[r2SCAN+rVV10] Hf4Zn2N [Fd-3m], (100) surface: E_surf = 2.51 J/m2
[GGA-PBEsol] NaPt3B [P6/mmm], (10-10) surface: E_surf = 1.63 J/m2
[r²SCAN] Ta4NiB [P4/mcc], (111) surface, no spin: E_surf = 3.20 J/m2
[r2SCAN+rVV10] Nb₃WSe₈ [Cm, No. 8], (100) surface plane: E_surf = 0.20 J/m2
[r²SCAN] K2ZnGe2O6 [C2221], (010) surface: E_surf = 0.80 J/m2
[r²SCAN] MnP-type MoAs [Pnma], (210) surface: E_surf = 1.40 J/m2
[r²SCAN] GaAl3P4 [P-43m], (331) surface (remark: may be polar): E_surf = 1.28 J/m2
[r2SCAN+rVV10] RaAu₂Bi₄ [P4₂/mnm, No. 136], (311) surface plane (remark: perhaps lowered by a distortion): E_surf = 0.54 J/m2
[r²SCAN] NaSrCaSi₄O₁₀F [P1̄, No. 2], (010) surface plane: E_surf = 0.99 J/m2
[GGA-PBEsol] CaHf₃N₄ [P6₃/mmc, No. 194], (0001) surface plane: E_surf = 1.70 J/m2
[r²SCAN] Sn₅Se₇ [P2₁/m, No. 11], (101̄) surface plane: E_surf = 0.07 J/m2
[r²SCAN] Sc₂MgGa₂ [P4/mbm, No. 127], (310) surface plane: E_surf = 1.38 J/m2
[r²SCAN] Sr2TaN3 [C2/c], (010) surface: E_surf = 0.76 J/m2
[r²SCAN] Sr₂MnSi₂O₇ [P4̄2₁m, No. 113], (102) surface plane (remark: perhaps lowered by a distortion): E_surf = 1.03 J/m2
[r2SCAN+rVV10] rock salt yttrium antimonide, (100) surface plane: E_surf = 0.75 J/m2
[r²SCAN] Zr₄GaN₂ [Cmcm, No. 63], (001) surface plane: E_surf = 2.05 J/m2
[r²SCAN] Pt₂Sn [I4/mmm, No. 139], (114) surface plane: E_surf = 1.03 J/m2
[r²SCAN] orthorhombic molybdenum nickel boride, (121) surface plane, ISPIN = 1: E_surf = 3.23 J/m2
[r²SCAN] CaMo6S8 [R-3], (11-20) surface: E_surf = 0.52 J/m2
[r²SCAN] Ni₂GaS₃ [Cc, No. 9], (010) surface plane: E_surf = 0.52 J/m2
[r2SCAN+rVV10] ZrSnSe4 [Imm2], (001) surface: E_surf = 0.17 J/m2
[r²SCAN] calcium pyrotantalate [Imma, No. 74], (100) surface plane: E_surf = 1.46 J/m2
[r2SCAN+rVV10] LuRhGe [Pnma, No. 62], (101) surface plane: E_surf = 1.65 J/m2
[r²SCAN] Fe₅AlSi₄ [P4/mmm, No. 123], (110) surface plane, ISPIN = 1: E_surf = 2.30 J/m2